inverse spinel Cd2SnO4 in Imma was studied in HSE (remark: doubtful: it includes the strain energy of another functional's geometry), where its energy difference ΔE with respect to the Pbam phase equals 2.630 meV atom⁻¹.